First-principles data

* PbSeS (space group P4/nbm), 2 + 2 superlattice: DFT-PBEsol V/N 24.6 Å³/atom